{"formula": "Zn2TeS", "sg": "I-42d, no. 122", "xc": "r2SCANh", "remark": "without LO-TO splitting", "top optical phonon [cm-1]": 299}
{"formula": "ZnGeAs2", "sg": "P-4m2", "case": "temperature: 300", "xc": "Boltzmann equation in the hybrid HSE06", "mean lattice thermal conductivity at 300 K by the Boltzmann equation in HSE06 [W/(m K)]": 25.28, "lattice thermal conductivity in its worst direction at 300 K by the Boltzmann equation in HSE06 [W/(m K)]": 20.62, "ratio of the best direction's lattice thermal conductivity to the worst's at 300 K by the Boltzmann equation in HSE06": 1.34, "mean width of the phonons, as a share of their frequency, at 300 K by the Boltzmann equation in HSE06 [%]": 0.76, "share of the lattice thermal conductivity that is tunnelling between modes at 300 K by the Boltzmann equation in HSE06 [%]": 0.31, "lab value": "ZnGeAs2 (I-42d): thermal conductivity = 10.5 W/(m K) (298 K)"}
{"formula": "Cd3SeS2", "sg": "I4/mmm, no. 139", "xc": "r2SCAN+rVV10", "bulk modulus [GPa]": 81}
{"formula": "GdLuO3 (11-20)", "sg": "R3c, no. 161", "xc": "r2SCAN", "surface energy [J/m2]": 1.4}
{"formula": "LiSr4CeCd4As7", "sg": "R3m, no. 160", "xc": "r2SCAN", "density [g/cm³]": 5.49, "energy above competing phases [meV/atom]": 32, "cohesive energy [eV/atom]": 3.20}
{"formula": "Ni2SbAs", "sg": "P-6m2", "xc": "r2SCAN+rVV10", "net moment [μB/atom]": 0.0}
{"formula": "MoO3", "sg": "Ama2", "xc": "r2SCAN+U", "energy of formation [eV/atom]": -1.8, "lab value": "MoO3 (Pnma): formation enthalpy = -755 kJ/mol (298 K)"}
{"formula": "SmInS3", "sg": "Pnma, no. 62", "xc": "HSE06+D3", "density [g/cm³]": 5.59, "energy above competing phases [meV/atom]": 42, "lab value": "SmInS3 (orthorhombic, Pbam): density = 5.08 g/cm³ (directly measured density)"}
{"formula": "Ra4Ba2Hf5TiO18", "sg": "C2/m", "xc": "r2SCAN", "electronic permittivity by r2SCAN": 4.61}
{"formula": "TaGe2", "sg": "P6222, no. 180", "xc": "PBEsol", "shear modulus [GPa]": 116, "Young's modulus [GPa]": 283}
{"formula": "Zn4Al13O22(NO2)2F", "sg": "P-1, no. 2", "xc": "HSE06", "computed band gap [eV]": 3.0}
{"formula": "MgAl2SnAs4", "sg": "I-4, no. 82", "case": "wavelength: 670, thickness: 2500, diameter: 30, bias: 5, gap: HSE06, bands: semilocal", "xc": "a photodiode's simulation (drift-diffusion, with HSE06's gap and AMSET on r2SCAN's bands)", "photodiode bandwidth [GHz]": 17.62, "quantum efficiency at 670 nm [%]": 100, "bandwidth-efficiency product [GHz]": 17.62, "saturation current density [A/cm²]": 1549.7}
{"formula": "NiPtS2Br2 (0001)", "sg": "P-3m1, no. 164", "xc": "r2SCAN+rVV10", "ionization energy [eV]": 5.7}
{"formula": "LaRh2Be3", "sg": "P6/mmm, no. 191", "xc": "LDA", "net moment [μB/atom]": 0.0}
{"formula": "BaPbLuTaO6", "sg": "R3, no. 146", "xc": "r2SCAN", "energy of formation [eV/atom]": -3.0}
{"formula": "RbHgZnF6", "sg": "P42/mmc", "xc": "r2SCAN", "bulk modulus [GPa]": 75}